Calculated properties

Formula, System, Method, Remark, ²H quadrupole coupling C_Q (eQV_zz/h) [MHz], η (EFG)
amorphous Ga-Zn oxide (Ga:Zn = 1:2), "H atom (of a hydroxyl; nearest O at 0.980 and 2.31 Å; its O has Ga at 1.91 Å (which has 4 O), Zn at 2.06 Å (4 O), Zn at 2.15 Å (4 O)) at interstitial H (charge -1; as a hydroxyl; nearest metals Ga at 2.4 Å, Zn at 2.4 Å, Zn at 2.5 Å, Zn at 2.6 Å and Zn at 2.7 Å)", LAK on r2SCAN geometries, "such values missed their lab check, which had only other elements; a learned potential made the glass; metals trap two of the electrons, and in HSE06 such forms are almost never as stable as charge +1", 0.254, 0.06
amorphous Ga2O3, "H atom (neighbours Ga at 1.61 Å (which has 3 O), Ga at 1.74 Å (4 O); nearest O at 2.20 and 2.37 Å; H at 2.18 Å) at an O vacancy holding two H (charge 0; as two H on metals; the missing O was bonded to 3 Ga; nearest metals Ga at 1.6 Å, Ga at 2.0 Å, Ga at 2.1 Å, Ga at 3.0 Å and Ga at 3.6 Å)", HSE06 on r2SCAN geometries, "such values missed their lab check, which had only other elements; a learned potential made the glass", 0.102, 0.12
"amorphous mixed oxide of indium, gallium and zinc in the atomic proportions 1:3:6", "H atom (neighbours In at 1.90 Å (which has 4 O), In at 2.09 Å (5 O); nearest O at 2.54 and 2.65 Å) at an O vacancy holding two H (charge +2; as one H on metal and a hydroxyl; the missing O was bonded to 3 In and 1 Zn; nearest metals In at 2.2 Å, In at 2.4 Å, Zn at 2.5 Å, In at 3.1 Å and In at 3.2 Å)", r²SCAN, "such values missed their lab check, which had only other elements; a learned potential made the glass", 0.033, 0.69
amorphous In-Ga-Zn oxide (In:Ga:Zn = 10:1:1), "H atom (neighbours Ga at 1.63 Å (which has 3 O), In at 2.33 Å (5 O); nearest O at 2.79 and 2.96 Å) at an O vacancy holding one H (charge +1; as H on metal; the missing O was bonded to 2 In and 1 Ga; nearest metals Ga at 2.0 Å, In at 2.3 Å, In at 2.7 Å, Zn at 3.7 Å and Ga at 3.8 Å)", r²SCAN, "such values missed their lab check, which had only other elements; a learned potential made the glass", 0.060, 0.17
a-In-Ga-O (cation ratio In:Ga = 1:2), "H atom (neighbours Ga at 1.54 Å (which has 3 O); nearest O at 2.57 and 2.57 Å) at an O vacancy holding one H (charge -1; as H on metal; the missing O was bonded to 3 Ga; nearest metals Ga at 1.9 Å, Ga at 2.2 Å, Ga at 2.5 Å, Ga at 2.5 Å and Ga at 2.9 Å)", HSE06 on r2SCAN geometries, "such values missed their lab check, which had only other elements; a learned potential made the glass; metals trap two of the electrons, and in HSE06 such forms are almost never as stable as charge +1; includes a lasting rearrangement of the glass", 0.086, 0.06
a-Ga-Zn-O (cation ratio Ga:Zn = 1:5), "H atom (of a hydroxyl; nearest O at 0.995 and 1.71 Å; its O has Ga at 1.89 Å (which has 4 O), Zn at 2.10 Å (3 O), Zn at 2.44 Å (5 O)) at an O vacancy holding two H (charge +2; as one H on metal and a hydroxyl; the missing O was bonded to 4 Zn; nearest metals Zn at 1.9 Å, Zn at 2.0 Å, Zn at 2.4 Å, Zn at 2.7 Å and Zn at 3.5 Å)", LAK on r2SCAN geometries, "such values missed their lab check, which had only other elements; a learned potential made the glass", 0.199, 0.04
"amorphous mixed oxide of indium, gallium and zinc in the atomic proportions 4:1:1", "H atom (neighbours Ga at 1.64 Å (which has 3 O), In at 1.98 Å (5 O); nearest O at 2.52 and 2.55 Å) at interstitial H (charge -1; as H on metal; nearest metals Ga at 1.6 Å, In at 2.0 Å, In at 3.1 Å, In at 3.3 Å and In at 3.4 Å)", LAK on r2SCAN geometries, "such values missed their lab check, which had only other elements; a learned potential made the glass; usually not the lowest form at this charge; includes a lasting rearrangement of the glass", 0.080, 0.12
amorphous In-Ga-Zn oxide (In:Ga:Zn = 1:4:1), "H atom (neighbours Ga at 1.66 Å (which has 4 O), Zn at 1.91 Å (5 O); nearest O at 2.47 and 2.56 Å) at interstitial H (charge -1; as H on metal; nearest metals Ga at 1.7 Å, Zn at 1.9 Å, Ga at 2.5 Å, Ga at 2.6 Å and Ga at 3.2 Å)", HSE06 on r2SCAN geometries, "such values missed their lab check, which had only other elements; a learned potential made the glass; usually not the lowest form at this charge", 0.058, 0.08
"amorphous mixed oxide of indium, gallium and zinc in the atomic proportions 2:1:3", "H atom (of a hydroxyl; nearest O at 0.967 and 2.50 Å; its O has Zn at 2.06 Å (which has 4 O), Zn at 2.07 Å (4 O), In at 2.27 Å (5 O)) at an O vacancy holding two H (charge +2; as one H on metal and a hydroxyl; the missing O was bonded to 3 In and 1 Zn; nearest metals In at 2.1 Å, In at 2.1 Å, Zn at 2.5 Å, In at 2.6 Å and Zn at 3.2 Å)", LAK on r2SCAN geometries, "such values missed their lab check, which had only other elements; a learned potential made the glass", 0.301, 0.02
a-Ga-Zn-O (cation ratio Ga:Zn = 2:1), "H atom (neighbours Ga at 1.69 Å (which has 4 O), Ga at 1.76 Å (4 O); nearest O at 2.39 and 2.39 Å) at interstitial H (charge -1; as H on metal; nearest metals Ga at 1.7 Å, Ga at 1.8 Å, Zn at 2.7 Å, Zn at 3.0 Å and Ga at 3.1 Å)", LAK on r2SCAN geometries, "such values missed their lab check, which had only other elements; a learned potential made the glass; usually not the lowest form at this charge", 0.061, 0.50
a-In-Ga-O (cation ratio In:Ga = 2:1), "H atom (of a hydroxyl; nearest O at 0.979 and 2.02 Å; its O has In at 2.18 Å (which has 6 O), Ga at 2.24 Å (6 O), In at 2.25 Å (6 O)) at interstitial H (charge +1; as a hydroxyl; nearest metals Ga at 2.6 Å, In at 2.7 Å, In at 2.8 Å, In at 2.8 Å and Ga at 3.1 Å)", r²SCAN, "such values missed their lab check, which had only other elements; a learned potential made the glass", 0.253, 0.03
"amorphous mixed oxide of indium, gallium and zinc in the atomic proportions 3:2:1", "H atom (neighbours Ga at 1.58 Å (which has 3 O), Ga at 1.79 Å (3 O); nearest O at 2.39 and 2.62 Å; H at 2.17 Å) at an O vacancy holding two H (charge 0; as two H on metals; the missing O was bonded to 2 In and 2 Ga; nearest metals Ga at 1.6 Å, Ga at 1.9 Å, In at 2.9 Å, In at 3.4 Å and In at 3.5 Å)", HSE06 on r2SCAN geometries, "such values missed their lab check, which had only other elements; a learned potential made the glass; includes a lasting rearrangement of the glass", 0.109, 0.11
a-In-Ga-O (cation ratio In:Ga = 1:1), "H atom (of a hydroxyl; nearest O at 0.978 and 1.93 Å; its O has Ga at 2.12 Å (which has 4 O), In at 2.15 Å (6 O), In at 2.24 Å (6 O)) at an O vacancy holding two H (charge +2; as one H on metal and a hydroxyl; the missing O was bonded to 2 In and 2 Ga; nearest metals Ga at 2.0 Å, In at 2.3 Å, Ga at 2.3 Å, In at 3.0 Å and In at 3.3 Å)", HSE06 on r2SCAN geometries, "such values missed their lab check, which had only other elements; a learned potential made the glass", 0.255, 0.01
"amorphous mixed oxide of indium, gallium and zinc in the atomic proportions 3:1:1", "H atom (neighbours In at 1.85 Å (which has 5 O), In at 2.03 Å (5 O); nearest O at 2.44 and 2.55 Å) at interstitial H (charge -1; as H on metal; nearest metals In at 1.8 Å, In at 2.0 Å, Ga at 3.2 Å, Zn at 3.3 Å and Ga at 3.5 Å)", HSE06 on r2SCAN geometries, "such values missed their lab check, which had only other elements; a learned potential made the glass; usually not the lowest form at this charge", 0.043, 0.54
a-In-Ga-O (cation ratio In:Ga = 1:5), "H atom (neighbours Ga at 1.54 Å (which has 3 O); nearest O at 2.38 and 2.45 Å) at interstitial H (charge -1; as H on metal; nearest metals Ga at 1.5 Å, In at 2.5 Å, Ga at 2.8 Å, Ga at 2.9 Å and Ga at 3.2 Å)", r²SCAN, "such values missed their lab check, which had only other elements; a learned potential made the glass; usually not the lowest form at this charge", 0.080, 0.13
"amorphous mixed oxide of indium, gallium and zinc in the atomic proportions 2:3:1", "H atom (neighbours In at 1.78 Å (which has 4 O); nearest O at 2.49 and 2.62 Å) at an O vacancy holding one H (charge -1; as H on metal; the missing O was bonded to 2 In and 1 Ga; nearest metals In at 1.6 Å, Ga at 2.4 Å, In at 2.4 Å, Ga at 2.8 Å and Zn at 3.1 Å)", r²SCAN, "such values missed their lab check, which had only other elements; a learned potential made the glass; metals trap two of the electrons, and in HSE06 such forms are almost never as stable as charge +1", 0.043, 0.30
amorphous In-Ga-Zn oxide (In:Ga:Zn = 1:3:2), "H atom (neighbours Zn at 1.57 Å (which has 3 O), Ga at 1.94 Å (3 O); nearest O at 2.48 and 2.77 Å) at an O vacancy holding one H (charge -1; as H on metal; the missing O was bonded to 2 Ga and 1 Zn; nearest metals Ga at 1.5 Å, Ga at 1.6 Å, Zn at 2.0 Å, Ga at 3.5 Å and Zn at 3.5 Å)", r²SCAN, "such values missed their lab check, which had only other elements; a learned potential made the glass; metals trap two of the electrons, and in HSE06 such forms are almost never as stable as charge +1", 0.067, 0.26
amorphous In-Ga-Zn oxide (In:Ga:Zn = 2:1:1), "H atom (of a hydroxyl; nearest O at 0.981 and 2.10 Å; its O has Zn at 2.04 Å (which has 4 O), In at 2.19 Å (5 O), In at 2.48 Å (6 O)) at interstitial H (charge -1; as a hydroxyl; nearest metals Zn at 2.6 Å, In at 2.7 Å, In at 3.0 Å, In at 3.1 Å and In at 3.1 Å)", LAK on r2SCAN geometries, "such values missed their lab check, which had only other elements; a learned potential made the glass; metals trap two of the electrons, and in HSE06 such forms are almost never as stable as charge +1; includes a lasting rearrangement of the glass", 0.249, 0.06
a-In-Ga-O (cation ratio In:Ga = 3:1), "H atom (neighbours Ga at 1.65 Å (which has 4 O), In at 1.81 Å (5 O); nearest O at 2.44 and 2.47 Å; H at 2.08 Å) at an O vacancy holding two H (charge 0; as two H on metals; the missing O was bonded to 3 In and 1 Ga; nearest metals Ga at 2.1 Å, In at 2.2 Å, In at 2.2 Å, In at 2.3 Å and In at 3.6 Å)", r²SCAN, "such values missed their lab check, which had only other elements; a learned potential made the glass", 0.081, 0.31
amorphous InGaZnO4, "H atom (neighbours Ga at 1.62 Å (which has 5 O), In at 1.81 Å (4 O); nearest O at 2.25 and 2.32 Å) at an O vacancy with one H 3.5 Å away (charge -1; as H on metal; the missing O was bonded to 3 In and 1 Ga; the metals nearest to the vacant site are In at 1.6 Å, In at 1.8 Å, In at 2.2 Å, Zn at 3.5 Å and Ga at 3.6 Å)", LAK on r2SCAN geometries, "such values missed their lab check, which had only other elements; a learned potential made the glass; metals trap two of the electrons, and in HSE06 such forms are almost never as stable as charge +1", 0.105, 0.15
"amorphous mixed oxide of indium, gallium and zinc in the atomic proportions 5:1:3", "H atom (neighbours Zn at 1.73 Å (which has 4 O), In at 1.96 Å (5 O); nearest O at 2.51 and 2.61 Å) at an O vacancy holding one H (charge -1; as H on metal; the missing O was bonded to 1 In, 1 Ga and 1 Zn; nearest metals Zn at 1.5 Å, In at 2.1 Å, Ga at 2.5 Å, Zn at 3.3 Å and Zn at 3.4 Å)", LAK on r2SCAN geometries, "such values missed their lab check, which had only other elements; a learned potential made the glass; it may ionize in a larger cell; metals trap two of the electrons, and in HSE06 such forms are almost never as stable as charge +1", 0.036, 0.87
a-In-Zn-O (cation ratio In:Zn = 1:3), "H atom (neighbours Zn at 1.70 Å (which has 3 O), Zn at 1.79 Å (4 O); nearest O at 2.50 and 2.61 Å) at an O vacancy with one H 2.4 Å away (charge -1; as H on metal; the missing O was bonded to 1 In and 3 Zn; the metals nearest to the vacant site are In at 1.7 Å, Zn at 1.8 Å, Zn at 2.0 Å, Zn at 2.3 Å and In at 3.3 Å)", r²SCAN, "such values missed their lab check, which had only other elements; a learned potential made the glass; it may ionize in a larger cell; metals trap two of the electrons, and in HSE06 such forms are almost never as stable as charge +1; the sign means little, as η is near 1", -0.031, 0.94
a-In-Zn-O (cation ratio In:Zn = 1:2), "H atom (of a hydroxyl; nearest O at 0.967 and 2.26 Å; its O has In at 2.18 Å (which has 6 O), In at 2.19 Å (6 O)) at an O vacancy holding two H (charge +2; as one H on metal and a hydroxyl; the missing O was bonded to 2 In and 2 Zn; nearest metals Zn at 1.9 Å, In at 2.4 Å, Zn at 2.7 Å, In at 2.7 Å and Zn at 3.1 Å)", LAK on r2SCAN geometries, "such values missed their lab check, which had only other elements; a learned potential made the glass", 0.297, 0.06
a-Ga-Zn-O (cation ratio Ga:Zn = 5:1), "H atom (neighbours Ga at 1.70 Å (which has 3 O), Ga at 1.74 Å (3 O); nearest O at 2.65 and 2.74 Å) at an O vacancy holding one H (charge +1; as H on metal; the missing O was bonded to 2 Ga and 1 Zn; nearest metals Ga at 2.0 Å, Ga at 2.0 Å, Zn at 2.6 Å, Ga at 3.1 Å and Ga at 3.3 Å)", LAK on r2SCAN geometries, "such values missed their lab check, which had only other elements; a learned potential made the glass", 0.063, 0.44